Calculated properties

At the r²SCAN+rVV10 level, PaRb3S6Sn2 (space group C2/m, No. 12) shows a mean electron effective mass of 38.00 m_e.
At the r²SCAN+U level, Cl6MgSnV (space group P-31c, No. 163) shows a mean electron effective mass of 1.30 m_e.
At the r2SCAN level, potassium neodymium tetraphosphate (KNdP4O12) (space group P21, No. 4) shows a mean electron effective mass of 0.59 m_e.
According to r²SCAN+rVV10, La2YScSe6 (space group P21/c) has a mean electron effective mass of 1.70 m_e.